DFT results

Calculations on Tl2Ga2SeTe3 (Pmm2) (at 4.5 GPa) with PBEsol yield a mean atomic volume of 24.7 Å³/atom.